Formula	Space group	Case	Method	Result
Pb3SnO4	No. 107	two-dimensional (2D) nanosheet, 2 ML	HSE06@PBE	theoretical minimum direct band gap 2.334 eV
AlB2-type niobium diboride	-	Hf-for-Nb substitution (Hf_Nb), doped at 1 in 8, biaxially strained by +1.2% in the (0001) plane	DFT (LDA)	DOS within ~0.4 eV of E_F 0.311 states/eV per atom